Simulation summary

Crystal	Case	Theory	r(V-O), bond formed, in the product geometry [Å]
hydroxylated α-Al2O3(0001) surface (15.3 bridging OH nm⁻²)	reaction O-H* + VOCl3 → O-VOCl2* + HCl (first ligand exchange), 1.37 nm² simulation cell	r2SCAN+rVV10	1.68